Rh (Fm-3m), randomly placed W atoms on Rh sites, 2.9 per 100 lattice sites by r²SCAN on PBEsol geometries => estimated relative weight of Rh states in the Fermi-level PDOS 99 %, estimated relative weight of W states in the Fermi-level PDOS 1 %
amorphous Ti36Al24N40, melt-quenched by r²SCAN on PBEsol geometries (remark: a learned potential made the glass) => rough Ti-derived fraction of the atom-projected DOS at the Fermi level 87 %, rough Al-derived fraction of the atom-projected DOS at the Fermi level 4 %, rough N-derived fraction of the atom-projected DOS at the Fermi level 9 %
Mo (Im-3m), randomly placed F atoms on Mo sites, 3.0 per 100 lattice sites by r²SCAN on PBEsol geometries (remark: many defects may have changed form on relaxing) => estimated relative weight of Mo states in the Fermi-level PDOS 99 %, estimated relative weight of F states in the Fermi-level PDOS 1 %
structurally amorphous Ti45N30O25, melt-and-quench method by r²SCAN on PBEsol geometries (remark: a learned potential made the glass) => rough Ti-derived fraction of the atom-projected DOS at the Fermi level 92 %, rough N-derived fraction of the atom-projected DOS at the Fermi level 4 %, rough O-derived fraction of the atom-projected DOS at the Fermi level 4 %